DFT results

LDA gives tetragonal mercury rhodium nickel carbide HgRh2NiC (space group P4/mmm) an E_form of -0.1 eV/atom. HSE06+D3 predicts that tetragonal Cd4Cl3FAt4 (space group I-42m) has a lowest zone-centre optic mode frequency (negative when imaginary) of -103.0 cm⁻¹. GFN1-xTB (tight binding) gives Al3P2As (space group P3m1) (-0.75% uniaxial strain along [1-100]) an atomic volume of 21 Å³/atom. PET-OMAD-S (machine-learned potential) gives Zr3Pd4Bi3As (space group I222) a bulk elastic modulus of 100 GPa.